Calculated properties

## HfPtNiIn (space group #216), (110) slab, 11.3 Å film
PBEsol results
WF: 4.32 eV

## CoPd, (0001) film, about 8 Å thick ({111} on the underlying cubic axes), with Ru for the outermost Pd
LDA results
remark: doubtful
WF: 5.53 eV

## Mg4Pd5Au (space group P4/mmm), (110) surface, 9.1 Å film
mBEEF results
WF: 4.29 eV

## Fe6Ge2P (space group P-62m), (10-10) surface, 10.9 Å film
r2SCAN results
WF: 4.59 eV

## Ni8ZnSi2 (space group #71), (001) slab, 5.3 Å film
LDA results
WF: 5.12 eV

## SrMg5Pd2 (space group #71), (010) slab, 12.2 Å film
r2SCAN results
WF: 3.26 eV

## AuCu4 (space group I4/mmm), (101) surface, 10.7 Å film
MS0 results
WF: 4.61 eV

## Sr2Pd (space group I4/mcm), (101) surface, 7.6 Å film
PBEsol results
remark: doubtful: the cell's symmetry or starting geometry may have kept it from a lower structure
WF: 2.71 eV

## BaPd2Ga (space group #194), (10-10) slab, 7.6 Å film
mBEEF results
WF: 3.10 eV

## NiIn2 (space group Fddd), (100) surface, 7.9 Å film
r²SCAN+rVV10 results
WF: 4.12 eV

## AgCu (space group #129), (100) slab, 5.7 Å film
HSE06 results
WF: 4.18 eV

## CaLaZnIn (space group #216), (110) slab, 8.0 Å film
r2SCAN results
WF: 3.42 eV

## Pt2Se3Te (space group #11), sheet, 3 layers
rVV10 results
WF: 5.10 eV

## NbSn2 (space group I4/mcm), (101) surface, 6.5 Å film
optPBE-vdW results
remark: doubtful: the cells may differ in a second way, such as a distortion that only some of them made, so their differences needn't come from the stated change
WF: 4.43 eV

## YCoSb2 (space group #129), (101) slab, 7.8 Å film
HSEsol results
remark: doubtful
WF: 4.37 eV

## Ti2Ni2GeSi (space group #26), (010) slab, 14.0 Å film
HSE06 results
WF: 3.82 eV

## MoIr2 (space group #63), (010) slab, 14.3 Å film
HSE06 results
WF: 5.51 eV

## Ag5Cu2 (space group C2/m), (100) surface, 9.5 Å film
r2SCAN results
WF: 4.26 eV

## Sr4Mg3, (110) film, about 9 Å thick, with Zn for the outermost Mg
PBEsol results
WF: 2.59 eV

## ScZrSnC (space group #186), (11-20) slab, 5.0 Å film
GAM results
WF: 3.21 eV

## CaAg2Ga (space group R-3m), (10-10) surface, 3.9 Å film
HISS results
WF: 3.32 eV

## Au4ZnGe (space group Fddd), (010) surface, 8.9 Å film
vdW-DF2 results
WF: 5.22 eV

## YFePdSi2 (space group I-4m2), (100) surface, 5.9 Å film
HSE06 results
remark: doubtful
WF: 4.05 eV

## Ir3Si (space group #140), (101) slab, 4.4 Å film
r²SCAN+SOC results
WF: 5.12 eV

## ZrInSn (space group #63), (001) slab, 8.3 Å film
r²SCAN+SOC results
WF: 4.08 eV

## CaScCu2Ga2 (space group #164), (11-20) slab, 4.3 Å film
PBEsol results
WF: 3.79 eV

## BaIn3Bi2 (space group #12), (110) slab, 5.3 Å film
HSE06 results
WF: 3.70 eV

## Ru6Al5P (space group #71), (001) slab, 6.3 Å film
HSE06 results
WF: 4.71 eV

## LuIrSn (space group #189), (10-10) slab, 6.4 Å film
r²SCAN+SOC results
WF: 3.73 eV

## Sc3AsTe (space group P21/m), (010) surface, 5.9 Å film
LDA results
WF: 3.23 eV

## Ti2MoAu (space group #123), (110) slab, 6.8 Å film
PBEsol results
WF: 4.45 eV

## ZrW4Mo5 (space group P4/mmm), (110) surface, 6.7 Å film
PBEsol results
WF: 4.74 eV